The metal atom (of those within 4 Å) whose 1s level changes most at interstitial H (charge +1) in amorphous indium gallium oxide with an atomic In:Ga ratio of 1:2 was studied in HSE06 on r2SCAN geometries (remark: such values missed their lab check; a learned potential made the glass; some sites include a lasting rearrangement of the glass), where its mean absolute ⁷¹Ga quadrupolar coupling constant C_Q over 7 sites where that atom is Ga equals 19.1 MHz, its smallest absolute ⁷¹Ga NQCC (C_Q) across 7 sites where that atom is Ga equals 7.1 MHz, its upper end of the range of unsigned ⁷¹Ga quadrupole couplings C_Q at 7 such gallium sites equals 29.6 MHz and its site-to-site variation (1σ) in the magnitude of the ⁷¹Ga nuclear quadrupole coupling constant C_Q among 7 gallium sites equals 8.2 MHz. Within r2SCAN, the metal atom (of those within 4 Å) whose 1s level changes most at interstitial H (charge +1) in amorphous In-Ga-Zn oxide (In:Ga:Zn = 1:2:1) (remark: such values missed their lab check; a learned potential made the glass; some sites include a lasting rearrangement of the glass) is found to have an upper end of the range of unsigned ⁷¹Ga quadrupole couplings C_Q at 5 such gallium sites of 22.9 MHz and a site-to-site variation (1σ) in the magnitude of the ⁷¹Ga nuclear quadrupole coupling constant C_Q among 5 gallium sites of 4.5 MHz. The nearest metal to an H on metal at interstitial H (charge -1) in amorphous In-Ga-Zn oxide (In:Ga:Zn = 1:1:4) was studied in LAK on r2SCAN geometries (remark: such values missed their lab check; a learned potential made the glass; some sites include a lasting rearrangement of the glass; most sites probably have a lower form), where its upper end of the range of unsigned ⁷¹Ga quadrupole couplings C_Q at 4 such gallium sites equals 28.9 MHz and its site-to-site variation (1σ) in the magnitude of the ⁷¹Ga nuclear quadrupole coupling constant C_Q among 4 gallium sites equals 3.7 MHz. Within LAK on r2SCAN geometries, the nearest metal to an H on metal at an O vacancy holding two H (charge +2) in low-density non-crystalline InGaZnO4 (mass density 5.53 g/cm³) (remark: such values missed their lab check; a learned potential made the glass; some sites include a lasting rearrangement of the glass) is found to have a mean absolute ⁷¹Ga quadrupolar coupling constant C_Q over 4 sites where that atom is Ga of 12.3 MHz, a smallest absolute ⁷¹Ga NQCC (C_Q) across 4 sites where that atom is Ga of 7.5 MHz, an upper end of the range of unsigned ⁷¹Ga quadrupole couplings C_Q at 4 such gallium sites of 15.5 MHz and a site-to-site variation (1σ) in the magnitude of the ⁷¹Ga nuclear quadrupole coupling constant C_Q among 4 gallium sites of 3.4 MHz. The nearest metal to an H on metal at an O vacancy holding two H (charge 0) in amorphous In-Ga-Zn oxide (In:Ga:Zn = 1:3:2) was studied in LAK on r2SCAN geometries (remark: such values missed their lab check; a learned potential made the glass; some sites aren't minima in HSE06; some sites include a lasting rearrangement of the glass), where its mean absolute ⁷¹Ga quadrupolar coupling constant C_Q over 8 sites where that atom is Ga equals 18.3 MHz, its smallest absolute ⁷¹Ga NQCC (C_Q) across 8 sites where that atom is Ga equals 8.1 MHz, its upper end of the range of unsigned ⁷¹Ga quadrupole couplings C_Q at 8 such gallium sites equals 28.3 MHz and its site-to-site variation (1σ) in the magnitude of the ⁷¹Ga nuclear quadrupole coupling constant C_Q among 8 gallium sites equals 7.9 MHz. The metal atom (of those within 4 Å) whose 1s level changes most at an O vacancy (charge +2) in amorphous mixed oxide of indium, gallium and zinc in the atomic proportions 2:3:1 was studied in HSE06 on r2SCAN geometries (remark: such values missed their lab check; a learned potential made the glass; some sites include a lasting rearrangement of the glass), where its mean absolute ⁷¹Ga quadrupolar coupling constant C_Q over 6 sites where that atom is Ga equals 20.5 MHz, its smallest absolute ⁷¹Ga NQCC (C_Q) across 6 sites where that atom is Ga equals 6.3 MHz, its upper end of the range of unsigned ⁷¹Ga quadrupole couplings C_Q at 6 such gallium sites equals 29.9 MHz and its site-to-site variation (1σ) in the magnitude of the ⁷¹Ga nuclear quadrupole coupling constant C_Q among 6 gallium sites equals 8.5 MHz. Within r2SCAN, a metal with a share of the trapped electrons at an O vacancy (charge 0) in amorphous mixed oxide of indium, gallium and zinc in the atomic proportions 1:1:2 (remark: such values missed their lab check; a learned potential made the glass; some sites include a lasting rearrangement of the glass) is found to have a mean absolute ⁷¹Ga quadrupolar coupling constant C_Q over 14 sites where that atom is Ga of 16.7 MHz, a smallest absolute ⁷¹Ga NQCC (C_Q) across 14 sites where that atom is Ga of 7.0 MHz, an upper end of the range of unsigned ⁷¹Ga quadrupole couplings C_Q at 14 such gallium sites of 28.4 MHz and a site-to-site variation (1σ) in the magnitude of the ⁷¹Ga nuclear quadrupole coupling constant C_Q among 14 gallium sites of 6.3 MHz. Within r2SCAN, a metal with a share of the trapped electrons at an O vacancy (charge 0) in amorphous indium gallium oxide with an atomic In:Ga ratio of 1:5 (remark: such values missed their lab check; a learned potential made the glass; some sites include a lasting rearrangement of the glass) is found to have a mean absolute ⁷¹Ga quadrupolar coupling constant C_Q over 12 sites where that atom is Ga of 22.4 MHz, a smallest absolute ⁷¹Ga NQCC (C_Q) across 12 sites where that atom is Ga of 9.2 MHz, an upper end of the range of unsigned ⁷¹Ga quadrupole couplings C_Q at 12 such gallium sites of 34.0 MHz, a site-to-site variation (1σ) in the magnitude of the ⁷¹Ga nuclear quadrupole coupling constant C_Q among 12 gallium sites of 7.9 MHz, a size of the quadrupole coupling C_Q of ⁷¹Ga (mean over the 8 sites where it's bonded to 3 O) of 23.2 MHz and a size of the quadrupole coupling C_Q of ⁷¹Ga (mean over the 4 sites where it's bonded to 4 O) of 20.8 MHz.